First-principles data

Q: What does scalar-relativistic Hartree-Fock give for an isolated pair of neutral S and Te atoms (lowest electronic state found, relative to the separate atoms) (remark: not checked against measurements)?
A: The E_int at R = 2.2 Å is -1.392 eV.

Task: estimate the scalar-relativistic CCSD(T) result for an isolated pair of neutral N and W atoms (lowest electronic state found, relative to the separate atoms) (remark: not checked against measurements; less sure, as one determinant describes the pair poorly).
Answer: E_int at R = 0.7 Å 237.9 eV